{"compound": "boron nitride (BN)", "space_group": "F-43m", "system": "iron dopant on a boron site, q = +1, defect density 1×10²⁰ cm⁻³, without phonon-carrier scattering", "method": "PBEsol (partly with r²SCAN force constants) + T-matrix and Boltzmann transport", "remark": "the same calculation in r2SCAN missed its lab check on dopants that give free carriers; the defect's scattering is probably a little low; from a small supercell, whose images affect the defect strongly", "mean phonon scattering rate at 3 THz due solely to defect-induced IFC changes [ns⁻¹]": 0.084, "mean phonon scattering rate at 4 THz due solely to defect-induced IFC changes [ns⁻¹]": 0.28, "mean phonon scattering rate at 6 THz due solely to defect-induced IFC changes [ns⁻¹]": 1.7, "mean phonon scattering rate at 8 THz due solely to defect-induced IFC changes [ns⁻¹]": 7.2, "mean phonon scattering rate at 12 THz due solely to defect-induced IFC changes [ns⁻¹]": 110, "mean phonon scattering rate at 16 THz due solely to defect-induced IFC changes [ns⁻¹]": 100}